compound; symmetry; method; mixing energy relative to SrCaI₄ and SrCaBr₄ in the P2/m structure [meV per atom]
Br₇Ca₂ISr₂; Cm, No. 8; HSE06+D3; 2.744